formula & theory & remark & result \\
\hline
cubic BaMoO$_3$ (100) grown on cubic LaRu$_2$ (100) & r2SCAN+rVV10 & - & ideal work of separation 2.68 J m⁻²; shortest nearest-neighbour distance across the interface 2.07 Å; contact potential V$_c$ -0.71 eV \\
NaTa$_{0.25}$Nb$_{0.75}$O$_3$–KNbO$_3$ heterointerface, coherently strained to (001)-oriented KNbO$_3$ & a dielectric-dependent hybrid+SOC & this method failed a lab check: barrier for electrons & conduction band discontinuity ΔE$_c$ (positive if higher in the second layer) -0.331 eV \\
Pt (111)/single-layer BiOBr & r2SCAN+rVV10 & - & unrelaxed interfacial cleavage energy 0.490 J m⁻²; height of the monolayer above the substrate surface 2.94 Å; contact work function 5.827 eV; vacuum level with the sheet relative to that without it -0.850 eV \\
F-43m ZnS(110) on Pm-3m K3AuO(110) & r2SCAN+rVV10 with HSE06 band edges & - & valence band discontinuity ΔE$_v$ (positive if higher in the film) -0.54 eV; conduction band discontinuity ΔE$_c$ (positive if higher in the film) 1.46 eV \\
PdIn on Ge(001) & r2SCAN with HSE06 band edges & this method failed its lab check & n-type barrier height 0.64 eV; p-type barrier height 0.01 eV \\
interface between Re$_3$B and SiGe (001) & r²SCAN & - & interfacial energy per unit area (γ$_{int}$) 1.33 J m⁻² \\
interface between NiGa and SiGe (001) & r2SCAN with HSE06 band edges & this method failed its lab check & n-type barrier height 0.70 eV; p-type barrier height 0.34 eV \\
a-Zr$_{0.6}$Ba$_{0.4}$O$_{1.16}$N$_{0.29}$ gate dielectric on GaN & r²SCAN & a learned potential made the glass & gate dielectric density 4.976 g/cm³; high-frequency dielectric constant of the insulator 4.118 \\
interface between ZrMo$_2$ and O-terminated diamond (110) & r2SCAN with HSE06 band edges & this method failed its lab check & n-type barrier height 3.35 eV; p-type barrier height 1.94 eV \\
P4/nmm BaZrN2(001) on P42/mnm TiO2(100) & r2SCAN+rVV10 & - & ideal work of separation 0.69 J m⁻²; shortest nearest-neighbour distance across the interface 2.82 Å; potential step due to the interface dipole -2.76 eV \\
hexagonal ZnS (0001)A [4H polytype] grown on rhombohedral TlErS$_2$ (0001) & r2SCAN+rVV10 & - & ideal work of separation 0.39 J m⁻²; shortest nearest-neighbour distance across the interface 2.77 Å; potential step due to the interface dipole 1.69 eV \\
cubic RuAl (100) grown on cubic GaN (100) & r2SCAN+rVV10 & - & shortest nearest-neighbour distance across the interface 1.93 Å; potential step due to the interface dipole -2.83 eV \\
P4/mmm TiAl(101) on P21/c LaTaO4(001) & r2SCAN+rVV10 with HSE06 band edges & this method failed a lab check: a barrier's change between two metals on one substrate & n-type barrier height 1.05 eV; p-type barrier height 3.95 eV \\
orthorhombic Pd$_2$B (101) grown on hexagonal SrAg$_5$ (0001) & r2SCAN+rVV10 & - & ideal work of separation 2.52 J m⁻²; shortest nearest-neighbour distance across the interface 2.53 Å; contact potential V$_c$ 1.45 eV \\
interface between ZrB$_{12}$ and Ge (111) & r²SCAN & - & interfacial energy per unit area (γ$_{int}$) 1.56 J m⁻² \\
cubic YSb (100) on a tetragonal SrTiN$_2$ (001) substrate & r2SCAN+rVV10 with HSE06 band edges & this method failed a lab check: a barrier's change between two metals on one substrate & n-type barrier height 1.48 eV; p-type barrier height 0.43 eV \\
bcc Nb (100) grown on cubic ZrN (100) & r2SCAN+rVV10 & - & ideal work of separation 4.57 J m⁻²; shortest nearest-neighbour distance across the interface 2.19 Å; contact potential V$_c$ 1.63 eV \\
fcc Au (111) grown on tetragonal Ta$_3$B$_2$ (110) & r2SCAN+rVV10 & - & ideal work of separation 4.18 J m⁻²; shortest nearest-neighbour distance across the interface 2.72 Å; contact potential V$_c$ 0.27 eV \\
Pbca HfO2(010) on P2/c InTaO4(010) & r2SCAN+rVV10 & - & ideal work of separation 2.85 J m⁻²; shortest nearest-neighbour distance across the interface 2.16 Å; potential step due to the interface dipole 0.76 eV \\
a-Ti$_{0.7}$La$_{0.3}$O$_{1.59}$N$_{0.18}$ gate dielectric on Si & r2SCAN with hybrid band edges & a learned potential made the glass; this method failed its lab check & CBO (insulator relative to the semiconductor) 0.541 eV; VBO (barrier for holes) 2.58 eV \\
trigonal HfTe$_2$ (0001) grown on β-NaN$_3$ (01$\bar{1}$2) & r2SCAN+rVV10 & this method failed a lab check: work of separation & ideal work of separation 0.24 J m⁻² \\
tetragonal ZnSiAs$_2$ (100) on cubic ZnSe (100), lattice match 2 & r2SCAN+rVV10 & not checked against measurements & valence band discontinuity ΔE$_v$ (positive if higher in the film) 0.35 eV; conduction band discontinuity ΔE$_c$ (positive if higher in the film) -0.09 eV \\
interface between NbN and diamond (110) & r2SCAN with HSE06 band edges & this method failed its lab check & n-type barrier height 4.03 eV; p-type barrier height 1.26 eV \\
Ge0.875Sn0.125/Zn0.125Cd0.875S on Ge0.875Sn0.125(110) & HSE06+SOC & - & valence band discontinuity ΔE$_v$ (positive if higher in the first layer) 2.042 eV; computed energy gap of the first layer 0.269 eV; computed energy gap of the second layer 2.192 eV \\